Computed values

With r²SCAN+rVV10 + harmonic transition-state theory on rescaled rev-vdW-DF2 geometries and vibrations, we obtain for outward migration of N at the Si-terminated (021) surface of C49-TiSi2 (axes a < c < b, the most weakly bound atom of an adsorbed layer of 4.9 N atoms/nm² (4 per cell), with the others left on the surface, from its most stable site 2.37 to 4.73 Å deep to that up to 2.37 Å deep) (remark: not checked against measurements; the real surface would probably be partly covered by its own adatoms; a lower minimum on the inner side makes the barrier from there higher) a log10 of the rate coefficient in 1/s at 200 °C of -3.4, a log10 of the rate coefficient in 1/s at 300 °C of -0.5 and a log10 of the rate coefficient in 1/s at 400 °C of 1.5.
Calculations on zinc blende GaN co-doped with 16.7% Be and 16.7% Si on the cation sites (stress-free, one quasi-random Ga32Be8Si8N48 cell) with r²SCAN+rVV10 yield an effective coordination number (ECN) of Ga of 3.9, a mean bond length around Ga of 1.931 angstrom, an effective coordination number (ECN) of Si of 4.0, a mean bond length around Si of 1.765 angstrom, an effective coordination number (ECN) of Be of 3.8 and a mean bond length around Be of 1.789 angstrom.
With r2SCAN meta-GGA, we obtain for an O vacancy with added 2 H near the interface of amorphous Al2O3 on ZnO(11-20) (0.5 Å into the ZnO from interface 1) (remark: one site in one model; one charge is only metastable; the same calculation in HSE06 missed its lab check) an energy of the +2/+1 transition level relative to the valence-band edge of ZnO of 4.13 eV and an energy of the +2/0 transition level relative to the valence-band edge of ZnO of 2.13 eV.
With RPBE, we obtain for a single lead atom on the (110) face of tungsten (remark: the same calculation in r2SCAN+rVV10 missed its lab check on barriers) a hopping diffusion barrier E_hop along the lowest-barrier direction of 0.268 eV.
Calculations on a CuInP2S6-type monolayer of CuGaP2Se6 at the transition state of uniform polarization reversal (the polar form is taken with its dipole pointing up, doped by two symmetric gates, carriers at 300 K, atoms held fixed) with GGA-PBEsol (remark: not checked against measurements) yield an electronic free energy relative to its polar form with 10×10¹³ holes per cm² of -106.53 meV per 10-atom cell, an electronic free energy relative to its polar form with 3×10¹³ holes per cm² of -13.46 meV per 10-atom cell, an electronic free energy relative to its polar form with 1×10¹³ holes per cm² of 16.33 meV per 10-atom cell, an electronic free energy relative to its polar form with no carriers of 31.68 meV per 10-atom cell, an electronic free energy relative to its polar form with 1×10¹³ electrons per cm² of 31.95 meV per 10-atom cell and an electronic free energy relative to its polar form with 3×10¹³ electrons per cm² of 28.03 meV per 10-atom cell.
Calculations on V_Ga near the HfO2/GaN(0001) interface (3.5 Å into the GaN from interface 1, the Ga face, (0001), of GaN against HfO2, at a site bonded to 4 N) with r2SCAN meta-GGA (remark: one site in one model; the same calculation in HSE06 missed its lab check) yield an effective Hubbard correlation energy U of the defect at charge -2 of 0.48 eV.
With rev-vdW-DF2, we obtain for gaseous Ti(C9H16NO2)2(NEt2)2 (C9H16NO2 has SMILES COCCCN=C(C)C=C(C)[O-]) (from the crystal with space group C2/c, 2 formula units per primitive cell, hypothetical packing copied from the Zr analogue) a net dipole moment of 2.44 D, a mean Ti–O bond distance of 1.972 angstrom and a mean Ti–N bond distance of 2.114 angstrom.
With GGA-PBEsol, we obtain for C on S's site next to C on S's site in 2H-MoS2 (P63/mmc) (2H polytype, at the measured lattice, charge 0, D3h symmetry, local vibrational mode: the 2nd highest of 5, shared by the defect's C and C, 2-fold degenerate) a wave number within the harmonic approximation of 690 cm^-1.
Calculations on the reaction 1/2 Cl2(g) → Cl(surface) on reconstructed, initially clean β-Si3N4(0001) surface with 2.7 adsorbed Cl atoms per nm² (1.50 nm² cell) with r²SCAN+rVV10 (remark: not checked against measurements; a rebuilt layer, which a real surface needn't reach; its edge-sharing tetrahedra may be unusually reactive) yield a mean ΔE_rxn from zero up to this coverage of -2.35 eV.
With B3LYP-D4/C-PCM, we obtain for the second transition state in the aqueous cleavage of the Si-O bond of Si(NH2)3-OSiH3 (a cluster model of silicon oxynitride) by HF2⁻ with NH4⁺ (3 further explicit waters, etchant at 1 mol/L, its parts already together, associative path; at this point: H transfer) a silicon–oxygen separation along the bond to the leaving group of 1.670 angstrom and an absolute value of the imaginary frequency of 1078 cm^-1.
Calculations on the reaction Ni(tmeda)(C2H4)Cl* → Ni(tmeda)Cl* + C2H4* on Al-terminated Ni2Al3(10-11) (tmeda: tetramethylethylenediamine) with optB88-vdW//rev-vdW-DF2 (remark: the same calculation in rev-vdW-DF2 missed its lab check; the saddle has no imaginary mode on a rigid slab; the top lies below the separated reactants or products) yield a transition-state energy relative to the adsorbed reactant of -0.03 eV.
With B3LYP-D4/C-PCM with no outer waters, we obtain for [Ce(C2H3O2)2(OH)(H2O)3]⁰(aq) (distorted dodecahedral, doublet, ligand bound by 4 carboxyl O; ligand, in any protonation state: acetate) a distance from the most positive H to its bonded O atom of 0.970 angstrom, a zero-point energy of 472.9 kJ/mol and a cerium coordination number (CN) of 8.
With HSE06 on r²SCAN geometries, we obtain for an In atom (bonded to 6 O; 3.99 Å from the defect) at an O vacancy (charge +2; the missing O was bonded to 3 Ga; nearest metals Ga at 1.7 Å, Ga at 2.1 Å, Ga at 2.2 Å, Ga at 2.5 Å and Ga at 3.3 Å) in amorphous In-Ga oxide (In:Ga = 1:5) (remark: such values missed their lab check, which had only other elements; a learned potential made the glass) a ¹¹⁵In NMR quadrupolar coupling parameter C_Q of -247 MHz.
Calculations on the short-circuited Ru/wz-Al0.67Sc0.33N/Ru heterostructure with all layers (0001)-oriented (8 cation planes thick, ordered alloy with zigzag chains of the rarer cation, hcp Ru strained to fit the film, abrupt single-domain model, with 1/3 N added for each outermost cation at its top interface, polarized away from the top interface, at the interface that the polarization points away from) with r²SCAN+rVV10 (remark: not checked against measurements) yield an interface distance d from the film's terminal cations to the electrode's first atomic layer of 2.79 angstrom, a vertical buckling in the electrode's terminating layer at the interface of 0.23 angstrom, a Bader charge per unit area of the electrode half nearer the interface of 4.36 e/nm², a mean QTAIM charge of the outermost N atoms in the film of -1.63 e and a maximum protrusion of film nitrogen beyond the film's outermost cations of 2.04 angstrom.
Calculations on a Ga atom (bonded to 4 O; 2.95 Å from the defect) at an O vacancy (charge +2; the missing O was bonded to 2 In and 2 Ga; nearest metals Ga at 2.2 Å, In at 2.4 Å, In at 2.5 Å, Ga at 3.0 Å and Ga at 3.3 Å) in amorphous In-Ga-Zn oxide (In:Ga:Zn = 2:3:1) with LAK on r²SCAN geometries (remark: such values missed their lab check; a learned potential made the glass) yield a gallium-71 quadrupolar coupling C_Q of 21.8 MHz.
With HSE06 on r²SCAN geometries, we obtain for an O atom (bonded to 3 In at 2.09 to 2.12 Å) in amorphous ternary oxide containing indium and zinc in a mole ratio of 2 to 1 (defect-free, quenched sample 7) (remark: such values missed their lab check; a learned potential made the glass) a ¹⁷O quadrupole coupling constant (C_Q) of 6.00 MHz.
Calculations on the reaction O(surface) + 2 HCl(g) → 2 Cl(surface) + H2O(g) on chlorine-modified α-MoO3(010) (5.4 O/nm² of the bare surface replaced, each by 2 Cl) (1.29 nm² cell) with r²SCAN+rVV10 (remark: not checked against measurements; a rebuilt layer, which a real surface needn't reach; the slab may be too thin) yield a mean ΔE_rxn from zero up to this coverage of -0.20 eV and a mean differential reaction energy over the coverage step from 3.1 per nm² to this coverage of -0.43 eV.
Calculations on the reaction Sc(MeCp)3* → Sc(cyclo[C(CH2)CHCHCHCH])(MeCp)2* + H* on Al/Sc-terminated Al3Sc(111) precovered with 6.9 H per nm² (2.03 nm² cell) with optB88-vdW//rev-vdW-DF2 (remark: the same calculation in rev-vdW-DF2 missed its lab check on clean surfaces' barriers; the barrier may be too high, as the path starts above the reactants' lowest state; the search may have missed a lower arrangement of the layer; any barrier to entering the layer is left out) yield an energy of the activated complex relative to the reactant in the gas phase of 0.05 eV.
With r²SCAN+rVV10, we obtain for the band of the O-C stretch of CH3 bonded to O (one mode per cell) at the reacting site after the step O-H* + Hf(MeCp)2Me(OMe) → O-Hf(MeCp)Me(OMe)* + MeCpH on α-cristobalite SiO2(101) with a single-silanol density of 4.9 nm⁻² (1.6 nm² cell) (remark: not checked against measurements; the product may have lower forms) an IR intensity per cell with the field normal to the surface of 49 km/mol.
With HSE06 hybrid DFT, we obtain for a H interstitial defect in cubic ZnSe (charge +1) (remark: its small supercell probably lowers the symmetry) a dNN(H–Se) of 1.46 angstrom, a dNN(H–Zn) of 2.16 angstrom and a H–Zn distance (2nd to 4th nearest Zn atoms) of 3.17 angstrom.
With r2SCAN meta-GGA, we obtain for a freestanding 0.76 nm thick membrane with (111) surface orientation, made of CoSi (P213) (12 atomic layers, unlike faces with the top one Co-terminated and cut 0.71 Å above the next Si layer, with 3 Cl atoms/nm² adsorbed in an ordered layer on the top face) (remark: magnetic here, unlike the bulk, perhaps spuriously) an adsorption height of Cl relative to the highest film atom of 1.68 angstrom, a shortest Cl(ads)–Si interatomic distance of 2.23 angstrom and a shortest Cl(ads)–Co interatomic distance of 2.36 angstrom.
Calculations on extra Si atom at an interstitial site near the SiO2/Si3N4 interface (0.5 Å into the amorphous SiO2 from interface 1, bonded to 1 N + 3 O at charge +2, bonded to 1 O + 1 Si at charge -1) with r2SCAN meta-GGA (remark: one site in one model; shallow levels aren't counted; includes a wider rearrangement of the stack; probably a metastable form; the defect moves or rebonds away from this site) yield a stable charge state q at EF = EV (amorphous Si3N4) of 2 e.
With HSE06 hybrid DFT, we obtain for an Al vacancy near the interface of pseudomorphic Al0.25Ga0.75N on GaN(0001) (3.5 Å into the Al0.25Ga0.75N from interface 2, the N face, (000-1), of GaN against Al0.25Ga0.75N, at a site bonded to 4 N) (remark: one site in one model) a total spin magnetization in charge state 0 of 3 Bohr magnetons, a minimum N–N distance across the vacancy (q = 0) of 3.44 angstrom and a highest Hirshfeld atomic spin density, on N, q = 0 of 0.62 Bohr magnetons.
Calculations on an O atom (bonded to 1 In and 2 Zn at 1.93 to 2.02 Å) in amorphous ternary oxide containing indium and zinc in a mole ratio of 1 to 3 (defect-free, quenched sample 6) with HSE06 on r²SCAN geometries (remark: such values missed their lab check; a learned potential made the glass) yield a ¹⁷O quadrupole coupling constant (C_Q) of 2.41 MHz.